compound, case, method, remark, result
a-Si3N4 with an areal density of 4.3 per nm² for NH2 and 4.3 per nm² for NH, "reaction Ru(tmm)(CO)3 → Ru(tmm)(CO)2* + CO (Ru(tmm)(CO)3 = tricarbonyl(trimethylenemethane)ruthenium) at a full inhibitor layer of methanesulfonic acid (bound by MeSO3H + NH2* → CH3SO3* + NH3; 3.4 per nm²), less one molecule per cell,, slab cell with a surface area of 1.16 nm²", r2SCAN+rVV10, not checked against measurements; its edge-sharing tetrahedra may be unusually reactive; one patch of a glass that a learned potential made; the slab has a lower form, "final-state energy with products adsorbed, relative to reactants at infinite separation 0.60 eV; ΔE_rxn (separated reactants → separated products) 0.78 eV"
scission of the Si-N bond of SiF3-NHSiH3 (a Si3N4 model cluster) by OH⁻ in aqueous solution, "extra explicit waters: 3, etchant: 1 M, mechanism: associative", PBE0-D3(BJ)/SMD//B3LYP-D4, this method missed its lab check; ωB97M-V's Si-N barriers are far below those from measured etch rates, "activation free energy at 25 °C (largest rise from the reactants or any earlier minimum) 54.5 kJ mol⁻¹; log10 k (Eyring, per bond, k in s⁻¹, 25 °C, 1 M etchant) 3.2"
gas-phase reaction BiH2(NEt2) → BiH2(NHEt) + C2H4, -, ωB97M-V//PBE0-D3(BJ), not checked against measurements, reaction enthalpy ΔHr at T = 298 K 71.9 kJ mol⁻¹; ΔGr at 298 K and 1 bar 22 kJ mol⁻¹; ΔGr at 500 K and 1 bar -12 kJ mol⁻¹; ΔGr at 700 K and 1 bar -46 kJ mol⁻¹
a-InGaZnO4 model prepared by cooling at 270 K/ps, "In atom (with a share of the trapped electrons; neighbours O at 2.06, 2.15 and 2.63 Å; nearest metal In at 2.83 Å; 3.51 Å from the defect) at an O vacancy holding one H (charge -1; as H on metal; the missing O was bonded to 2 In, 1 Ga and 1 Zn; nearest metals Ga at 1.8 Å, Zn at 1.9 Å, In at 2.3 Å, In at 3.5 Å and In at 3.6 Å)", r²SCAN, "not checked against measurements; a learned potential made the glass; metals trap two of the electrons, and in HSE06 such forms are almost never as stable as charge +1; includes a lasting rearrangement of the glass; without the cell's charged background, about 0.2 eV higher per unit of positive charge; with the core hole its sign may differ", "ΔEB(In 1s, initial state) with respect to the pristine-film In average 0.57 eV; In 1s binding energy shift without final-state effects, relative to the same atom in the absence of the defect 0.61 eV"
gas-phase electron-impact dissociative ionization GaCl2(NH2) + e⁻ → Cl⁺ + GaCl(NH2) + 2e⁻, -, CCSD(T)//ωB97X-D3(BJ), not checked against measurements, 0 K thermochemical limit for the reaction 17.28 eV
gaseous Zr(OiPr)4, name: tetraisopropoxozirconium, ωB97X-D3(BJ), -, central atom–ligand distance d(Zr–O) 1.931 Å; narrowest O–Zr–O angle 109 deg; widest O–Zr–O angle 110 deg
gas-phase reaction GaF3(NHMe2) → GaF3 + HNMe2, -, a collision-limit estimate on CCSD(T)//PBE0-D3(BJ), not checked against measurements, "log10(k∞,max/s⁻¹) at 200 °C -2.1; log10(k∞,max/s⁻¹) at 300 °C 1.4; log10(k∞,max/s⁻¹) at 400 °C 3.9"
atomic N adsorbed on bare monoclinic HfO2(001), coverage 0.95 per nm², r2SCAN+rVV10, "the surface is metastable, as it has a lower form; a bond of the surface opens", net QTAIM charge of the adsorbate -0.54 e; shift in the local vacuum level above the surface upon adsorption 0.02 eV; adsorbate spin magnetic moment from Hirshfeld partitioning (absolute value) 0.65 μ_B